Computed values

We ran r²SCAN shifted to the HSE06 gap on KNaMnH9 [No. 62] and found that its refractive index extrapolated to infinite wavelength is 1.76, its high-frequency dielectric constant ε∞ is 3.10, its n(589 nm) is 1.79, its long-wavelength birefringence is 0.006, its Δn(589 nm) is 0.006 and its constringence is 34. When Bi5Nb3O15 [No. 30] is calculated with r²SCAN+rVV10 shifted to the HSE06 gap, the refractive index extrapolated to infinite wavelength is 2.31, the high-frequency dielectric constant ε∞ is 5.35, the n(589 nm) is 2.39, the long-wavelength birefringence is 0.051, the Δn(589 nm) is 0.062 and the direct absorption onset at α = 1 μm⁻¹ is 4.02 eV. When C14H15IO4S [No. 2] is calculated with r²SCAN+rVV10 shifted to the HSE06 gap, the refractive index extrapolated to infinite wavelength is 1.77, the high-frequency dielectric constant ε∞ is 3.15, the n(589 nm) is 1.82, the long-wavelength birefringence is 0.287, the Δn(589 nm) is 0.331 and the constringence is 25. We ran r²SCAN shifted to the HSE06 gap on iron pyrite (FeS2) and found that its refractive index extrapolated to infinite wavelength is 3.44, its high-frequency dielectric constant ε∞ is 11.8, its n(589 nm) is 3.78, its direct absorption onset at α = 1 μm⁻¹ is 2.88 eV, its calculated excess of the optical onset over the energy gap is 0.65 eV and its direct absorption onset at α = 10 μm⁻¹ is 3.14 eV. As measured, it has a refractive index of 2.5 (pyrite type, at 496 nm) and an electronic permittivity of 21.32 (infrared reflectivity oscillator fit). We ran r²SCAN+rVV10 shifted to the HSE06 gap on CsKCuBr4 [No. 11] and found that its refractive index extrapolated to infinite wavelength is 1.90, its high-frequency dielectric constant ε∞ is 3.60, its n(589 nm) is 1.86, its long-wavelength birefringence is 0.277, its Δn(589 nm) is 0.653 and its direct absorption onset at α = 1 μm⁻¹ is 1.63 eV. We ran r²SCAN shifted to the HSE06 gap on CaNbO2N [P21/c] and found that its refractive index extrapolated to infinite wavelength is 2.72, its high-frequency dielectric constant ε∞ is 7.40, its n(589 nm) is 3.12, its long-wavelength birefringence is 0.502, its Δn(589 nm) is 0.848 and its direct absorption onset at α = 1 μm⁻¹ is 1.90 eV. When Ba5Au2O8 [No. 139] is calculated with r²SCAN shifted to the HSE06 gap, the refractive index extrapolated to infinite wavelength is 2.11, the high-frequency dielectric constant ε∞ is 4.46, the n(589 nm) is 2.18, the long-wavelength birefringence is 0.210, the Δn(589 nm) is 0.249 and the constringence is 23. When SeF4 [No. 19] is calculated with r²SCAN+rVV10 shifted to the HSE06 gap, the refractive index extrapolated to infinite wavelength is 1.58, the high-frequency dielectric constant ε∞ is 2.51, the n(589 nm) is 1.60, the long-wavelength birefringence is 0.090, the Δn(589 nm) is 0.098 and the constringence is 44. When Sc2O2S [No. 70] is calculated with r²SCAN shifted to the HSE06 gap, the refractive index extrapolated to infinite wavelength is 2.36, the high-frequency dielectric constant ε∞ is 5.57, the n(589 nm) is 2.46, the long-wavelength birefringence is 0.112, the Δn(589 nm) is 0.137 and the constringence is 19. When RbCaAlS3 [No. 63] is calculated with r²SCAN+rVV10 shifted to the HSE06 gap, the refractive index extrapolated to infinite wavelength is 1.98, the high-frequency dielectric constant ε∞ is 3.90, the n(589 nm) is 2.03, the long-wavelength birefringence is 0.045, the Δn(589 nm) is 0.052 and the constringence is 23. We ran r²SCAN shifted to the HSE06 gap on KNa4GaO4 [Pbca] and found that its refractive index extrapolated to infinite wavelength is 1.64, its high-frequency dielectric constant ε∞ is 2.68, its n(589 nm) is 1.67, its long-wavelength birefringence is 0.017, its Δn(589 nm) is 0.020 and its constringence is 26. When NdPaO4 [No. 166] is calculated with r²SCAN shifted to the HSE06 gap, the refractive index extrapolated to infinite wavelength is 2.13, the high-frequency dielectric constant ε∞ is 4.52, the n(589 nm) is 2.17, the long-wavelength birefringence is 0.045, the Δn(589 nm) is 0.044 and the constringence is 34.